Computed values

| compound | method | result |
|---|---|---|
| TMSDMA at 200 °C | B3LYP-D3(BJ) | transition-state (TS) energy for the reaction on oxide 0.30 eV; reaction energy E_rxn on the oxide substrate -0.83 eV |
| N,1,1,1-tetramethylgermanamine (120 °C) | Our DFT code (PBE-D3) | transition-state (TS) energy for the reaction on oxide 0.07 eV; reaction energy E_rxn on the oxide substrate -0.57 eV; log10 of the selectivity ratio in favor of oxide 10.0 |
| BCl3 (200 °C) | PySCF (B3LYP, small basis) | transition-state (TS) energy for the reaction on oxide 0.41 eV; reaction energy E_rxn on the oxide substrate -0.56 eV; log10 of the exposure required for full coverage of the hole, in Pa·s 3.24 |
| GeH3(NCCCC) (150 °C) | B3LYP-D3(BJ) | transition-state (TS) energy for the reaction on oxide 0.07 eV; reaction energy E_rxn on the oxide substrate -0.41 eV |
| B(C(F)F)Cl2 at 150 °C | PySCF (B3LYP, small basis) | transition-state (TS) energy for the reaction on oxide 0.23 eV; reaction energy E_rxn on the oxide substrate -0.53 eV; log10 of the selectivity ratio in favor of oxide -2.79 |
| bis(dimethylamino)dimethylgermane at 150 °C | PySCF (B3LYP, small basis) | transition-state (TS) energy for the reaction on oxide 0.13 eV; reaction energy E_rxn on the oxide substrate -0.63 eV; log10 of the selectivity ratio in favor of oxide 13.5 |
| SiMe2(CCC(F)(F)F)(NMe2), 200 °C | Our DFT code (PBE-D3) | transition-state (TS) energy for the reaction on oxide 0.24 eV; reaction energy E_rxn on the oxide substrate -0.62 eV |
| Ge(CF)2Cl2 (130 °C) | B3LYP-D3(BJ) | transition-state (TS) energy for the reaction on oxide 0.30 eV; reaction energy E_rxn on the oxide substrate 0.09 eV |
| BMeCl(SMe), 200 °C | PySCF (B3LYP, small basis) | transition-state (TS) energy for the reaction on oxide 0.53 eV; reaction energy E_rxn on the oxide substrate -0.57 eV; log10 of the exposure required for full coverage of the hole, in Pa·s 7.44 |
| tris(dimethylamido)silane (120 °C) | B3LYP-D3(BJ) | transition-state (TS) energy for the reaction on oxide 0.24 eV; reaction energy E_rxn on the oxide substrate -0.83 eV |
| B(CC(F)(F)F)Cl2 at 100 °C | B3LYP-D3(BJ) | transition-state (TS) energy for the reaction on oxide 0.22 eV; reaction energy E_rxn on the oxide substrate -0.74 eV |
| GeH2(OMe)(NH2), 200 °C | Our DFT code (PBE-D3) | transition-state (TS) energy for the reaction on oxide 0.05 eV; reaction energy E_rxn on the oxide substrate -0.31 eV; log10 of the selectivity ratio in favor of oxide 5.48; log10 of the exposure required for full coverage of the hole, in Pa·s 2.36 |
| GeMe2(NHMe)2, 120 °C | Our DFT code (PBE-D3) | transition-state (TS) energy for the reaction on oxide -0.14 eV; reaction energy E_rxn on the oxide substrate -0.57 eV; log10 of the selectivity ratio in favor of oxide 10.8 |
| B(SMe)3 at 100 °C | Our DFT code (PBE-D3) | transition-state (TS) energy for the reaction on oxide 0.63 eV; reaction energy E_rxn on the oxide substrate -0.35 eV; log10 of the selectivity ratio in favor of oxide -1.96 |
| SiCl4 (450 °C) | B3LYP-D3(BJ) | transition-state (TS) energy for the reaction on oxide 0.74 eV; reaction energy E_rxn on the oxide substrate -0.55 eV |
| bis(dimethylamino)(isopropylamino)methyltin at 150 °C | B3LYP-D3(BJ) | transition-state (TS) energy for the reaction on oxide -0.70 eV; reaction energy E_rxn on the oxide substrate -0.74 eV |
| Si(SCC(F)(F)F)4 molecule at a temperature of 300 °C | Our DFT code (PBE-D3) | transition-state (TS) energy for the reaction on oxide 0.64 eV; reaction energy E_rxn on the oxide substrate -0.57 eV; log₁₀ of the coated fraction of the slower-reacting surface -2.91 |
| Me3SiN(CC(F)(F)F)2 at 225 °C | B3LYP-D3(BJ) | transition-state (TS) energy for the reaction on oxide 0.88 eV; reaction energy E_rxn on the oxide substrate -0.76 eV |
| SiMe(iPr)2(NMe2), 250 °C | B3LYP-D3(BJ) | transition-state (TS) energy for the reaction on oxide 0.36 eV; reaction energy E_rxn on the oxide substrate -0.88 eV |
| Me2N–GeMe3 precursor at a temperature of 130 °C | B3LYP-D3(BJ) | transition-state (TS) energy for the reaction on oxide 0.00 eV; reaction energy E_rxn on the oxide substrate -0.65 eV |
| (dimethylamino)dimethylgermane at 350 °C | B3LYP-D3(BJ) | transition-state (TS) energy for the reaction on oxide -0.08 eV; reaction energy E_rxn on the oxide substrate -0.58 eV |
| SnEt2(NMe2)2, 200 °C | B3LYP-D3(BJ) | transition-state (TS) energy for the reaction on oxide -0.72 eV; reaction energy E_rxn on the oxide substrate -0.79 eV |
| TMSDMA at 140 °C | B3LYP-D3(BJ) | transition-state (TS) energy for the reaction on oxide 0.30 eV; reaction energy E_rxn on the oxide substrate -0.83 eV |